Simulation summary

r²SCAN+rVV10 predicts that I-4 Zr3Te (110) on a F-43m AlAs (110) substrate (remark: this method failed a lab check: work of separation) has a work of separation of 3.06 J/m2.

r²SCAN+rVV10 predicts that I4/mmm La2BiO2 (101) on a F-43m GaP (100) substrate has a minimum interfacial distance of 1.91 Å and an interface dipole potential step ΔV of -2.92 eV.

LDA predicts that TmNi2RuBe2(130) surface (Cmmm) (spin polarization neglected) has an E_surf of 2.57 J/m2.

r²SCAN+rVV10 predicts that P6_3mc ZnO (11-20) on a Cm AlGa3N4 (010) [wurtzite (11-20)] substrate has a work of separation of 3.75 J/m2, a minimum interfacial distance of 1.82 Å and an interface dipole potential step ΔV of -0.189 eV.

r²SCAN+rVV10 predicts that F-43m ZnS (110) on a Pcca BiGaO3 (001) substrate, lattice match 2 has a work of separation of 0.927 J/m2, a minimum interfacial distance of 1.97 Å and an interface dipole potential step ΔV of 0.433 eV.

r²SCAN+rVV10 predicts that Pm-3m ZrRu (100) on a P6_3mc GaN (10-10) substrate has a minimum interfacial distance of 2.16 Å and an interface dipole potential step ΔV of -0.0802 eV.

r²SCAN+rVV10 with HSE06 band edges gives P2_1/m Ta2Se3 (10-1)/Fm-3m MgS (100) (remark: this method failed a lab check: a barrier's change between two metals on one substrate) a Schottky barrier height for electrons of 2.43 eV and a Schottky barrier height for holes of 1.41 eV.

r²SCAN+rVV10 with HSE06 band edges predicts that Pmn21 AgCd2GaS4(010) on P63mc CdS(10-10) has a band offset VBM(AgCd2GaS4) − VBM(CdS) of 0.268 eV and a band offset CBM(AgCd2GaS4) − CBM(CdS) of 0.302 eV.

HSE06+SOC gives In0.4375Ga0.5625As/In0.375Al0.5Ga0.125As0.25P0.75 on GaAs(001) a band offset CBM(In0.375Al0.5Ga0.125As0.25P0.75) − CBM(In0.4375Ga0.5625As) of 0.572 eV, a band offset VBM(In0.4375Ga0.5625As) − VBM(In0.375Al0.5Ga0.125As0.25P0.75) of 0.733 eV, a calculated band gap of In0.4375Ga0.5625As of 0.784 eV and a calculated band gap of In0.375Al0.5Ga0.125As0.25P0.75 of 2.09 eV.

r²SCAN+rVV10 with HSE06 band edges gives Pnnm PtGe2 (010)/Fm-3m KBr (100) (remark: this method failed a lab check: a barrier's change between two metals on one substrate) a Schottky barrier height for electrons of 2.70 eV and a Schottky barrier height for holes of 2.82 eV.

r²SCAN+rVV10 with HSE06 band edges predicts that Fd-3m CoAl2O4(111) on Cmc21 Si2N2O(100) has a band offset VBM(CoAl2O4) − VBM(Si2N2O) of 2.35 eV and a band offset CBM(CoAl2O4) − CBM(Si2N2O) of 0.783 eV.

r²SCAN+rVV10 gives I4_1/a BaWO4 (001) on a Pmc2_1 AlInN2 (100) [wurtzite (11-20)] substrate a work of separation of 1.82 J/m2, a minimum interfacial distance of 1.82 Å and an interface dipole potential step ΔV of -0.958 eV.